Calculated properties

ordered Mg₀.₅Zn₀.₅Se [No. 115], substitutional In on the Mg site, an ordered alloy, with the pure elements as reservoirs; rev-vdW-DF2 with HSE06 band edges (remark: not checked against measurements); formation energy with Fermi level in mid gap 1.50 eV; most stable charge with Fermi level in mid gap 1 e
ordered GeSe₀.₇₅S₀.₂₅ [No. 2], substitutional Bi on the Se site, an ordered alloy, on the 2i site with 3 Ge neighbours at a mean 2.57 Å, with the pure elements as reservoirs; rev-vdW-DF2 with HSE06 band edges (remark: not checked against measurements); formation energy with Fermi level in mid gap 1.65 eV; most stable charge with Fermi level in mid gap -1 e
ordered In₀.₂₅Al₀.₇₅P [No. 215], substitutional Ge on the P site, an ordered alloy, with the pure elements as reservoirs; r2SCAN with HSE06 band edges (remark: not checked against measurements); formation energy with Fermi level in mid gap 2.10 eV; most stable charge with Fermi level in mid gap -1 e
stibnite Sb2S3 [Pnma], Al on Sb's site, on the 4c site with 5 S neighbours at a mean 2.70 Å, with the pure elements as reservoirs; r2SCAN+rVV10 with HSE06 band edges (remark: a lower state may be missing; not checked against measurements); formation energy with Fermi level in mid gap -1.73 eV; most stable charge with Fermi level in mid gap 0.00 e
GaAlSb2 [P-4m2], Ni on Al's site, an ordered alloy, with the pure elements as reservoirs; HSE06 (remark: a hybrid suits this metal reservoir poorly; not checked against measurements); formation energy with Fermi level in mid gap 1.12 eV; most stable charge with Fermi level in mid gap -1 e; formation energy with Fermi level at valence band top (charge 0) 1.48 eV; formation energy with Fermi level at valence band top (charge -1) 1.67 eV; formation energy with Fermi level at valence band top (charge -2) 2.52 eV
rhombohedral BTO [No. 160], Al interstitial defect, with the pure elements as reservoirs; HSE06 (remark: a lower state may be missing; not checked against measurements); formation energy with Fermi level in mid gap -1.01 eV
Al8SbAs7 [F-43m], interstitial Fe, an ordered alloy, with the pure elements as reservoirs; rev-vdW-DF2 with HSE06 band edges (remark: a lower state may be missing; not checked against measurements); formation energy with Fermi level in mid gap 2.11 eV; most stable charge with Fermi level in mid gap 1 e
α-arsenic selenide, substitutional Nb on the As site, on the 4e site with 3 Se neighbours at a mean 2.43 Å, with the pure elements as reservoirs; HSE06 (remark: a hybrid suits this metal reservoir poorly; not checked against measurements); formation energy with Fermi level in mid gap -0.26 eV; most stable charge with Fermi level in mid gap 0.00 e; formation energy with Fermi level at valence band top (charge +2) -1.55 eV; formation energy with Fermi level at valence band top (charge +1) -1.14 eV; formation energy with Fermi level at valence band top (charge 0) -0.26 eV; formation energy with Fermi level at valence band top (charge -1) 1.17 eV
Mg3CdTe4 [P-43m], Mn on Mg's site, an ordered alloy, with the pure elements as reservoirs; rev-vdW-DF2 with HSE06 band edges (remark: not checked against measurements); formation energy with Fermi level in mid gap 1.57 eV; most stable charge with Fermi level in mid gap 0.00 e
GaSb (gallium antimonide), substitutional Li on the Ga site, with the pure elements as reservoirs; rev-vdW-DF2 with HSE06 band edges (remark: an unsure finite-size correction; not checked against measurements); formation energy with Fermi level in mid gap 0.15 eV; most stable charge with Fermi level in mid gap -2 e
ordered Mg₀.₅Zn₀.₅O [No. 26], substitutional Si on the O site, an ordered alloy, on the 2a site with 2 Mg + 2 Zn neighbours at a mean 1.98 Å, with the pure elements as reservoirs; rev-vdW-DF2 with HSE06 band edges (remark: an unsure finite-size correction; not checked against measurements); formation energy with Fermi level in mid gap 3.10 eV; most stable charge with Fermi level in mid gap 4 e